Computed values

Within MACE-MPA-0 (machine-learned potential), BiNi6Cr (P4/mmm) is found to have a lowest optical phonon at the zone centre (negative if imaginary) of 78.70 cm⁻¹.
La2Cu3Al4Ge (P-4m2) was studied in DFT (LDA), where its density of states within about 0.2 eV of the Fermi level equals 0.428 states/eV per atom.
Within hybrid DFT (HSE06), TaTi2S6 (C2/m) (remark: doubtful: it includes the strain energy of another functional's geometry) is found to have an energy of formation of -1.35 eV/atom.
Within DFT (r2SCAN), Ru4Zr2NbGe2Si2 (Immm) is found to have a calculated band gap of 0.00 eV.